Computed values

crystal  space group  functional  permittivity at 633 nm (ε1)  permittivity at 633 nm (ε2)
YSc4Ag5  No. 123  r2SCAN meta-GGA  -2.4  6.8
Rh4AgZnGa2  No. 123  r2SCAN meta-GGA  -0.66  18